First-principles data

Task: estimate the r²SCAN+rVV10 result for the band of the symmetric C-H stretch of CH3 bonded to C (one mode per cell) at the reacting site after the step O-H* + Si(nPr)Cl3 → O-Si(nPr)Cl2* + HCl on OH-terminated amorphous SiO2 (4.1 OH nm⁻²) (slab model with a cell area of 1.5 nm²) (remark: one small patch, and a learned potential made the glass; the product may have lower forms).
Answer: mean length of the stretching bonds 1.093 Å and Cartesian force constant between the bond's two atoms (along the bond) 29.8 eV/Å²

Task: estimate the r²SCAN+rVV10 result for the band of the Si-H stretch of SiH bonded to Ru and three Si (one mode per cell) at the reacting site after the step Si-H* + RuCp2 → Si-Ru(C5H5)* + CpH on hydrogen-terminated silicon (100)-(2×1) with one hydrogen atom at each end of every dimer (slab model with a cell area of 1.2 nm²) (remark: the product may have lower forms).
Answer: mean length of the stretching bonds 1.513 Å and Cartesian force constant between the bond's two atoms (along the bond) 13.8 eV/Å²